Calculated properties

rev-vdW-DF2 predicts that Ta(CH3O)5(NH2) adsorbed on N-terminated ε-TaN(10-11) (remark: some starts fell apart, so it may be short-lived) has a shortest bond from adsorbate Ta to surface Ta of 3.22 Å, a shortest bond from adsorbate O to surface Ta of 2.11 Å, a shortest bond from adsorbate N to surface Ta of 2.20 Å, a longest Ta-O bond length within the adsorbate of 2.33 Å, a longest C-O bond length within the adsorbate of 1.46 Å and a Ta-N bond length within the adsorbate of 2.16 Å.